Simulation summary

Formula	Space group	Method	Remark	Result	measured
skutterudite IrP3	-	rev-vdW-DF2	not checked against measurements	ΔEf (from solid Ir and black phosphorus) -0.65 eV atom⁻¹	-
titanium aluminum nitride (TiAlN2)	#141	RPBE on rescaled r2SCAN geometries	-	ΔEf -1.14 eV atom⁻¹	-
gamma-brass Ir2Zn11	-	optB88-vdW//rev-vdW-DF2	not checked against measurements	ΔEf -0.18 eV atom⁻¹	-
Ti-Al compound TiAl3	#139	PBEsol on r2SCAN geometries	-	ΔEf -0.40 eV atom⁻¹	TiAl3 (DO22, I4/mmm): formation enthalpy -146.4 kJ/mol (298 K)
FeB-type HfSi	-	optB88-vdW//rev-vdW-DF2	-	ΔEf -0.72 eV atom⁻¹	formation enthalpy -142 kJ/mol (298 K)
Ta3P	P42/nbc	rev-vdW-DF2	not checked against measurements	ΔEf (from solid Ta and black phosphorus) -0.60 eV atom⁻¹	-
zirconium carbide (ZrC)	#225	DFT-r2SCAN	-	ΔEf -1.06 eV atom⁻¹	formation enthalpy -1.03 eV/atom (cubic)
δ-WO3	-	optB88-vdW//rev-vdW-DF2	not checked against measurements; has imaginary modes	ΔEf -2.38 eV atom⁻¹	formation enthalpy -843 kJ/mol (triclinic)
molybdenum bromide (MoBr3)	#193	RPBE//rev-vdW-DF2	not checked against measurements; has imaginary modes; open d shells are described poorly without a U	ΔEf (from solid Mo and Br₂ gas) -0.57 eV atom⁻¹	-
V-Zn compound VZn3	#221	optB88-vdW//rev-vdW-DF2	not checked against measurements	ΔEf -0.05 eV atom⁻¹	-
Magnéli phase Ti7O13	-	RPBE//rev-vdW-DF2	not checked against measurements; has imaginary modes; open d shells are described poorly without a U; a lower electronic state may exist	ΔEf -2.81 eV atom⁻¹	formation enthalpy -6178 kJ/mol (298 K)
iridium oxide (IrO2)	#136	PBEsol on rescaled r2SCAN geometries	-	ΔEf -0.85 eV atom⁻¹	formation enthalpy -249.4 kJ/mol